DFT results

formula	symmetry	method	result
Na2Lu2B2TeO10	P21/c	r2SCAN	stiffness matrix element C44 47.7 GPa; stiffness matrix element C55 48.5 GPa; stiffness matrix element C66 51.5 GPa; stiffness matrix element C15 -2.8 GPa; stiffness matrix element C25 9.9 GPa; stiffness matrix element C35 -33.7 GPa
cubic Mn2CuS4	Fd-3m, No. 227	HSE06	calculated band gap in one spin channel 1.63 eV